Calculated properties

| Compound | Space group | System | Method | Defect formation energy [eV] |
|---|---|---|---|---|
| Ga2Al3P3As2 | Cm | neutral P-on-Ga antisite (next to 3 As and 1 P), 30-atom cell, from the pure elements | PET-OMat-S+D3(BJ) (machine-learned potential) | 2.41 |